Computed values

[PET-OMAD-S (machine-learned potential)] Ta₃VPt₁₂ in #42: heat of formation = -0.68 eV per atom